Calculated properties

Formula, System, Theory, Remark, "C 1s core ionization energy (relative to the vacuum level of the surface with no adsorbate, calibrated using one experimental peak) [eV]"
"hydroxylated monoclinic HfO2(-111) surface (2.3 terminal OH/nm², 2.3 bridging OH/nm²)", "C atom (in C12H15HfO; bonded to H, 2 C and Hf; one of 8 alike) of the adsorbed product of the step O-Hf(MeCp)2(OMe)* + H2O → O-Hf(MeCp)2(OH)* + MeOH (earlier: Hf(MeCp)2Me(OMe) binds at O-H and loses Me as CH4), adsorption density 0.76 nm⁻²", r2SCAN ΔSCF on r2SCAN+rVV10 geometries, "its lab check passed, but had no case like this; the product may have lower forms", 289.71
α-cristobalite SiO2(101) with 4.9 single silanols per nm², "C atom (in C8H23HfN4; bonded to 3 H and N; C-N 1.45 Å; one of 2 alike) of the adsorbed product of the step O-Hf(NEtMe)3* + Me2NNH2 → O-Hf(NEtMe)2(NHNMe2)* + HNEtMe (earlier: Hf(NEtMe)4 binds at O-H and loses NEtMe as HNEtMe), coverage 0.61 per nm²", HSE06 ΔSCF on r2SCAN+rVV10 geometries, "its lab check passed, but had no case like this; the product may have lower forms", 290.66